Calculated properties

We ran PBEsol on trigonal Nb6WC2N5 (P3m1, trigonal) and found that its calculated band gap Eg is 0.00 eV.